Computed values

r2SCAN+rVV10+SOC run on In4Ga3Sb7 (R3, #146), point defect Te_Sb (site 2 of 3), 1 in every 14 substituted (remark: doubtful: it includes the strain energy of another functional's geometry) finished: substitution energy = 0.05 eV
DFT-LDA run on Hg2ZnSTe2 (Cm, #8), point defect Va_Hg (q = 0) (site 1 of 4), 36-atom supercell, referenced to the pure elements (remark: doubtful: it includes the strain energy of another functional's geometry) finished: energy of formation = 1.01 eV